DFT results

ordered Sn1.5Si1.5Pb (Amm2) / MACE-MPA-0 (machine-learned potential) (remark: doubtful: the cell and its end members may not have kept one structure) / ΔE_mix vs. Amm2 Sn5Si3 and Amm2 Pb5Si3: 20.07 meV/atom